At the MVS level, Pd substituting for Al in YAlO3 in Pnma (25% Pd) shows a net spin moment of the cell of 1 μB and a largest spin moment on one atom of 0.695 μB.